{"compound": "HF on H-terminated Si(110), all top-layer Si dangling bonds capped by H", "system": "coverage 0.80 per nm², intact", "method": "r2SCAN+rVV10", "energy cost of deforming the surface to its adsorbed geometry [eV]": 0.01, "E(adsorbate in adsorbed geometry) − E(relaxed free adsorbate) [eV]": 0.01, "interaction energy of adsorbate and substrate frozen in their adsorbed geometries [eV]": -0.17, "non-local van der Waals contribution to the adsorption energy [eV]": -0.05, "ΔZPE of adsorption [eV]": 0.04, "ω_max of the adsorbate (harmonic) [cm-1]": 3843}
{"compound": "atomic F adsorbed on amorphous SiO2 with 4.1 Si-CH3 per nm²", "system": "coverage 0.69 per nm²", "method": "r2SCAN+rVV10", "remark": "one small patch, and a learned potential made the glass; at best metastable, as a reacted form is lower in r2SCAN+rVV10", "energy cost of deforming the surface to its adsorbed geometry [eV]": 3.76, "interaction energy of adsorbate and substrate frozen in their adsorbed geometries [eV]": -5.50, "non-local van der Waals contribution to the adsorption energy [eV]": -0.04, "ΔZPE of adsorption [eV]": 0.07, "ω_max of the adsorbate (harmonic) [cm-1]": 857}
{"compound": "SiF4/a-Al2O3 with 7.2 surface OH groups per nm²", "system": "coverage 0.90 per nm², intact", "method": "r2SCAN+rVV10", "remark": "one small patch, and a learned potential made the glass; the surface is metastable, as it has a lower form; a bond of the surface opens", "energy cost of deforming the surface to its adsorbed geometry [eV]": 0.64, "E(adsorbate in adsorbed geometry) − E(relaxed free adsorbate) [eV]": 2.79, "interaction energy of adsorbate and substrate frozen in their adsorbed geometries [eV]": -4.65, "non-local van der Waals contribution to the adsorption energy [eV]": -0.32, "ΔZPE of adsorption [eV]": 0.03, "ω_max of the adsorbate (harmonic) [cm-1]": 926}
{"compound": "COS adsorbed on the clean TiN(100) surface", "system": "coverage 0.86 per nm², intact", "method": "r2SCAN+rVV10", "energy cost of deforming the surface to its adsorbed geometry [eV]": 0.69, "E(adsorbate in adsorbed geometry) − E(relaxed free adsorbate) [eV]": 2.56, "interaction energy of adsorbate and substrate frozen in their adsorbed geometries [eV]": -4.77, "non-local van der Waals contribution to the adsorption energy [eV]": -0.30, "ΔZPE of adsorption [eV]": 0.04, "ω_max of the adsorbate (harmonic) [cm-1]": 1369}
{"compound": "HCHO on H-covered Ru(0001) (θ_H = 1 ML, fcc hollows)", "system": "coverage 0.99 per nm², intact", "method": "r2SCAN+rVV10", "remark": "at best metastable, as a reacted form is lower in r2SCAN+rVV10", "energy cost of deforming the surface to its adsorbed geometry [eV]": 0.01, "E(adsorbate in adsorbed geometry) − E(relaxed free adsorbate) [eV]": 0.00, "interaction energy of adsorbate and substrate frozen in their adsorbed geometries [eV]": -0.25, "non-local van der Waals contribution to the adsorption energy [eV]": -0.15, "ΔZPE of adsorption [eV]": 0.03, "ω_max of the adsorbate (harmonic) [cm-1]": 2923}
{"compound": "CO adsorption on Si0.5Ge0.5(100), each dimer OH-terminated at Si and H-terminated at Ge, in an alternating (zigzag) arrangement along the row", "system": "coverage 0.82 per nm², intact", "method": "r2SCAN+rVV10", "remark": "one random arrangement of the alloy; at best metastable, as a reacted form is lower in r2SCAN+rVV10", "energy cost of deforming the surface to its adsorbed geometry [eV]": 0.02, "E(adsorbate in adsorbed geometry) − E(relaxed free adsorbate) [eV]": 0.00, "interaction energy of adsorbate and substrate frozen in their adsorbed geometries [eV]": -0.24, "non-local van der Waals contribution to the adsorption energy [eV]": -0.08, "ΔZPE of adsorption [eV]": 0.03, "ω_max of the adsorbate (harmonic) [cm-1]": 2213}
{"compound": "HNMe2 adsorbed on hydroxylated monoclinic HfO2(-111), with 2.3 terminal OH, 2.3 bridging OH and 2.3 H2O per nm²", "system": "coverage 0.76 per nm², intact", "method": "r2SCAN+rVV10", "energy cost of deforming the surface to its adsorbed geometry [eV]": 0.27, "E(adsorbate in adsorbed geometry) − E(relaxed free adsorbate) [eV]": 0.04, "interaction energy of adsorbate and substrate frozen in their adsorbed geometries [eV]": -1.60, "non-local van der Waals contribution to the adsorption energy [eV]": -0.35}
{"compound": "AlCl3 adsorbed on the clean MgO(100) surface", "system": "coverage 0.71 per nm², intact", "method": "r2SCAN+rVV10", "energy cost of deforming the surface to its adsorbed geometry [eV]": 0.89, "E(adsorbate in adsorbed geometry) − E(relaxed free adsorbate) [eV]": 0.78, "interaction energy of adsorbate and substrate frozen in their adsorbed geometries [eV]": -4.57, "non-local van der Waals contribution to the adsorption energy [eV]": -0.33, "ΔZPE of adsorption [eV]": 0.04, "ω_max of the adsorbate (harmonic) [cm-1]": 689}
{"compound": "HfCl4 adsorption on Ge(100)-2×1 with a single Cl on each atom of every dimer", "system": "coverage 0.78 per nm², intact", "method": "r2SCAN+rVV10", "energy cost of deforming the surface to its adsorbed geometry [eV]": 0.23, "E(adsorbate in adsorbed geometry) − E(relaxed free adsorbate) [eV]": 0.38, "interaction energy of adsorbate and substrate frozen in their adsorbed geometries [eV]": -1.01, "non-local van der Waals contribution to the adsorption energy [eV]": -0.50, "ΔZPE of adsorption [eV]": 0.02, "ω_max of the adsorbate (harmonic) [cm-1]": 386}
{"compound": "ZrCp2Me2 adsorbed on bare Cu(111)", "system": "coverage 1.14 per nm², intact", "method": "r2SCAN+rVV10", "energy cost of deforming the surface to its adsorbed geometry [eV]": 0.03, "E(adsorbate in adsorbed geometry) − E(relaxed free adsorbate) [eV]": 0.13, "interaction energy of adsorbate and substrate frozen in their adsorbed geometries [eV]": -1.05, "non-local van der Waals contribution to the adsorption energy [eV]": -0.65}